Computed values

## gaseous TiCl4(AsH3)⁺, doublet, cation of: (arsine)tetrachlorotitanium
ωB97X-D3(BJ) results
shortest Ti–Cl bond length (central atom to ligand): 2.115 Å
longest Ti(center)–Cl(ligand) distance: 2.177 Å
distance between Ti and As: 3.103 Å
narrowest As–Ti–Cl angle: 69 °
largest As–Ti–Cl bond angle: 180 °
smallest angle between two Ti–Cl bonds at the same Ti atom: 108 °